Within GW (G0W0 from PBEsol), wurtzite MgS [P6₃mc] is found to have a theoretical band gap of 5.06 eV.
orthorhombic ordered In₀.₆Al₀.₄P₀.₄Sb₀.₆ [Imm2] (at the lattice parameters of In₃Al₂As₂Sb₃) was studied in PBE, where its theoretical band gap equals 0.00 eV.